DFT results

Mo3FeB3 (#63) by r2SCAN => bulk modulus 300 GPa
CeNiPb (#62) by r2SCAN => spin polarisation of the current, negative for the minority spin 0.00 %, lowest plasma frequency of any direction 1.44 eV, highest plasma frequency of any direction 2.23 eV, resistivity times mean free path 29.2 10⁻¹⁶ Ω m², resistivity times mean free path, along the best axis 19.3 10⁻¹⁶ Ω m², resistivity times mean free path, along the worst axis 51.4 10⁻¹⁶ Ω m²
A15 Nb3Pt (#223), (110) slab by PBEsol => surface energy 2.86 J/m2
HfZrO (#156) by r2SCAN => volume 15.7 Å³/atom